DFT results

Q: What does HSE give for orthorhombic BaPb3Se4 [Cmmm] (lattice fixed to that of SrPb3Se4) (remark: without LO-TO splitting)?
A: The highest Γ-point phonon frequency is 160 cm-1.